Computed values

With r2SCAN+rVV10, we obtain for Fm3̄m Cu(100)/Fd3̄m Lu₂Ti₂O₇(100) (remark: this method failed a lab check: work of separation) a separation work of 0.891 J m⁻².
Calculations on R3̄m SrNiF₆(101̄0)/P4/nmm BaHCl(001) with r2SCAN+rVV10 yield a separation work of 0.382 J m⁻², a shortest distance across the interface of 2.65 Å and a dipole-induced potential shift at the interface of 1.70 eV.
Calculations on I4̄2d AgAlSe₂(101)/F4̄3m GaP(100) with r2SCAN+rVV10 yield a separation work of 0.794 J m⁻², a shortest distance across the interface of 2.32 Å and a dipole-induced potential shift at the interface of 0.485 eV.
Calculations on F4̄3m GaP(110)/Fm3̄m LiF(100), coincidence cell 2 with r2SCAN+rVV10 yield a separation work of 0.217 J m⁻², a shortest distance across the interface of 2.01 Å and a dipole-induced potential shift at the interface of 1.32 eV.
Calculations on Fm3̄m HfC(100)/P6₃/mmc Ru(0001), coincidence cell 2 with r2SCAN+rVV10 yield a separation work of 3.49 J m⁻², a shortest distance across the interface of 2.07 Å and a ΔΦ (film relative to the substrate) of -0.845 eV.
With r2SCAN+rVV10, we obtain for I41/amd Mo2N(001) on Fm-3m CrN(100) (remark: this method failed a lab check: work of separation) a separation work of 3.96 J m⁻².
Calculations on the CaO(001)–Ir(111) interface with r2SCAN+rVV10 (remark: this method failed a lab check: a work of adhesion's change between two substrates) yield an ideal work of separation (W_sep) of 1.08 J m⁻², a work of adhesion (limited to the metal's work of cohesion) of 1.08 J m⁻² and a contact angle (CA) of 129 degrees.
Calculations on R3̄m RbSmSe₂(112̄0)/R3m InSe(0001) with r2SCAN+rVV10 yield a separation work of 0.275 J m⁻², a shortest distance across the interface of 3.28 Å and a dipole-induced potential shift at the interface of -0.392 eV.
Calculations on Fm3̄m RbCl(100)/P4₂/mnm SnO₂(100), coincidence cell 2 with r2SCAN+rVV10 yield a separation work of 0.463 J m⁻², a shortest distance across the interface of 2.61 Å and a dipole-induced potential shift at the interface of -2.66 eV.
With r2SCAN+rVV10, we obtain for bilayer NiO2 an interfacial work of separation of 0.330 J m⁻², an interlayer shear stiffness of 26.4 GPa/nm and a spacing between the closest atomic planes of the two layers of 2.49 Å.
Calculations on P6₃/mmc Ru(101̄1)/F4̄3m BN(110) with r2SCAN+rVV10 (remark: this method failed a lab check: work of separation) yield a separation work of 2.55 J m⁻².
Calculations on P4̄m2 InGaSb₂(100) [zincblende (110)]/R3̄m CuAlO₂(011̄2) with r2SCAN+rVV10 yield a separation work of 0.404 J m⁻², a shortest distance across the interface of 2.41 Å and a dipole-induced potential shift at the interface of 0.107 eV.
With r2SCAN+rVV10, we obtain for Cmc2₁ Bi₂SiO₅(100)/P6₃mc ZnO(112̄0) a separation work of 2.21 J m⁻², a shortest distance across the interface of 1.95 Å and a dipole-induced potential shift at the interface of 0.512 eV.
With r2SCAN+rVV10, we obtain for R3̄m RbHoO₂(101̄1)/P4̄m2 Si₃Ge(210) [diamond structure (310)] a separation work of 1.48 J m⁻², a shortest distance across the interface of 1.67 Å and a dipole-induced potential shift at the interface of -4.86 eV.
Calculations on Fm3̄m Cu(110)/P4/mmm MnIr(110) with r2SCAN+rVV10 yield a separation work of 3.60 J m⁻², a shortest distance across the interface of 2.38 Å and a ΔΦ (film relative to the substrate) of -0.381 eV.
With r2SCAN+rVV10, we obtain for Fd-3m LaRh2(100) on P63mc MgTe(11-20) (remark: this method failed a lab check: work of separation) a separation work of 1.53 J m⁻².